Simulation summary

CH₂CC/θ-CuAl₂(001) (Al-terminated) by rev-vdW-DF2 (remark: the surface itself rearranges) → shortest bond from adsorbate C to surface Al 1.99 Å, longest C-C bond length within the adsorbate 1.46 Å, C-H bond length within the adsorbate 1.10 Å
CH₂CNC surface species on a RuAl(100) slab with aluminum termination by rev-vdW-DF2 → shortest bond from adsorbate C to surface Al 2.06 Å, longest C-N bond length within the adsorbate 1.39 Å, C-C bond length within the adsorbate 1.34 Å, C-H bond length within the adsorbate 1.09 Å
cyclo[CH2CH2CH2CHCH] adsorbed on Al-terminated Al3Ta(110) by rev-vdW-DF2 → shortest bond from adsorbate C to surface Al 2.03 Å, longest C-C bond length within the adsorbate 1.57 Å
cyclo[C(CH₂)CHCHCHCH](ads) on Al₃Sc(111), Al/Sc-terminated by rev-vdW-DF2 → shortest bond from adsorbate C to surface Al 2.09 Å, shortest bond from adsorbate C to surface Sc 2.50 Å, longest C-C bond length within the adsorbate 1.47 Å
Cp adsorbed on Al/Ni-terminated NiAl(110) precovered with 12.2 Al per nm², slab area 1.64 × 10⁻¹⁴ cm² per cell by rev-vdW-DF2 → shortest bond from adsorbate C to surface Al 2.02 Å, longest C-C bond length within the adsorbate 1.57 Å